First-principles data

CH3N(CH2)CH3 on the Al/Sc-terminated (111) surface of Al3Sc | rev-vdW-DF2 | shortest bond from adsorbate C to surface Al: 2.18 Å | shortest bond from adsorbate C to surface Sc: 2.61 Å | shortest bond from adsorbate N to surface Sc: 2.27 Å | longest C-N bond length within the adsorbate: 1.49 Å
cyclo[C(CHCH3)CHCHCHCH] adsorbed on Al/Ni-terminated NiAl(110) precovered with 2.1 I per nm², 0.94 nm² of surface per periodic cell | rev-vdW-DF2 | shortest bond from adsorbate C to surface Al: 2.11 Å | shortest bond from adsorbate C to surface Ni: 2.11 Å | longest C-C bond length within the adsorbate: 1.52 Å
CH2C(CH2)C(CH2)CH2 adsorbed on the (100) facet of RuAl with Al as the terminating layer | rev-vdW-DF2 | shortest bond from adsorbate C to surface Al: 2.15 Å | longest C-C bond length within the adsorbate: 1.47 Å
HCHO adsorbed on the (110) facet of Al3Ti with Al as the terminating layer | rev-vdW-DF2 | shortest bond from adsorbate C to surface Al: 1.99 Å | shortest bond from adsorbate O to surface Al: 1.81 Å | shortest bond from adsorbate O to surface Ti: 2.15 Å | C-H bond length within the adsorbate: 1.10 Å | C-O bond length within the adsorbate: 1.47 Å
Al-terminated θ-CuAl2(001) with adsorbed cyclo[CH2CHCHCHCH2CHCHCH] | rev-vdW-DF2 | shortest bond from adsorbate C to surface Al: 2.17 Å | longest C-C bond length within the adsorbate: 1.53 Å
CCCCC adsorbed on the (110) facet of Al3Ta with Al as the terminating layer | rev-vdW-DF2 | shortest bond from adsorbate C to surface Al: 1.94 Å | shortest bond from adsorbate C to surface Ta: 2.11 Å | longest C-C bond length within the adsorbate: 1.42 Å
cyclo[CH2CH2CH2CH2CH] adsorbed on Al-terminated γ-TiAl(110) | rev-vdW-DF2 | shortest bond from adsorbate C to surface Al: 2.04 Å | longest C-C bond length within the adsorbate: 1.55 Å